DFT results

Within HSE06 hybrid DFT, Ag$_3$BiSe$_4$ in Pmn2$_1$, #31 (remark: doubtful: it includes the strain energy of another functional's geometry) is found to have an energy per atom referenced to the Pc structure of -69.19 meV per atom.